Computed values

Task: estimate the r²SCAN+rVV10 result for Hg3Bi4Sb2 (space group P-3m1).
Answer: heat of formation 0.0 eV per atom

Task: estimate the r²SCAN+rVV10 result for Li4BaAs2 (space group R-3m).
Answer: heat of formation -1.0 eV per atom

Q: What does r²SCAN give for Heusler Co2FeIn (space group Fm-3m)?
A: The heat of formation is 0.0 eV per atom.

Q: What does r²SCAN give for MgGaO$_5$P (space group C2/c)?
A: The heat of formation is -2.5 eV per atom.